{"compound": "tetragonal lead titanate", "space_group": "P4mm", "system": "cobalt atom occupying a titanium lattice site", "method": "DD-RSH-CAM", "remark": "this charge state isn't settled", "closest cobalt–oxygen distance, charge state +3 [Å]": 1.79, "Δr(Co) from the lattice site, q = +3 [Å]": 0.16, "closest cobalt–oxygen distance, charge state -1 [Å]": 1.74, "Δr(Co) from the lattice site, q = -1 [Å]": 0.13, "closest cobalt–oxygen distance, charge state -2 [Å]": 1.99, "Δr(Co) from the lattice site, q = -2 [Å]": 0.11}
{"compound": "zirconia", "space_group": "Pca21", "system": "interstitial cobalt", "method": "DFT (r2SCAN)", "closest cobalt–oxygen distance, charge state +4 [Å]": 1.82, "closest cobalt–oxygen distance, charge state +3 [Å]": 1.85, "closest cobalt–oxygen distance, charge state +1 [Å]": 1.92, "closest cobalt–oxygen distance, charge state 0 [Å]": 1.92, "closest cobalt–oxygen distance, charge state -1 [Å]": 1.85}
{"compound": "wurtzite beryllium oxide", "space_group": "P63mc", "system": "interstitial cobalt", "method": "hybrid DFT (HSE06)", "closest cobalt–oxygen distance, charge state +3 [Å]": 1.84, "closest cobalt–oxygen distance, charge state +1 [Å]": 1.91, "closest cobalt–oxygen distance, charge state 0 [Å]": 1.81, "closest cobalt–beryllium distance, charge state -1 [Å]": 1.78, "closest cobalt–oxygen distance, charge state -2 [Å]": 1.82, "closest cobalt–beryllium distance, charge state -3 [Å]": 1.83}
{"compound": "m-hafnium oxide", "system": "cobalt atom occupying a hafnium lattice site", "method": "hybrid DFT (HSE06)", "closest cobalt–oxygen distance, charge state +1 [Å]": 1.83, "Δr(Co) from the lattice site, q = +1 [Å]": 0.35, "closest cobalt–oxygen distance, charge state 0 [Å]": 1.86, "Δr(Co) from the lattice site, q = 0 [Å]": 0.32, "closest cobalt–oxygen distance, charge state -1 [Å]": 1.90, "Δr(Co) from the lattice site, q = -1 [Å]": 0.16}
{"compound": "cubic strontium titanate", "system": "cobalt atom occupying a titanium lattice site", "method": "DFT (r2SCAN)", "closest cobalt–oxygen distance, charge state -3 [Å]": 2.03, "Δr(Co) from the lattice site, q = -3 [Å]": 0.00}